formula, system, functional, remark, energy to remove the bound H and F as free atoms at constant charge +2 [eV], energy to remove the bound H and F as free atoms at constant charge +1 [eV], energy to remove the bound H and F as free atoms at constant charge 0 [eV], binding energy (positive if bound) relative to a free H atom and a free F atom (Fermi level at the VBM of monoclinic HfO2) [eV], binding energy (positive if bound) relative to a free H atom and a free F atom (Fermi level at mid-gap of monoclinic HfO2) [eV], binding energy (positive if bound) relative to a free H atom and a free F atom (Fermi level at the CBM of monoclinic HfO2) [eV]
an O vacancy with added H and F near the interface of monoclinic HfO2(001) on amorphous SiO2, 0.7 Å into the monoclinic HfO2 from interface 1, DFT-HSE06, one site in one model; not checked against measurements, 8.14, 6.96, 9.29, 8.14, 8.14, 9.29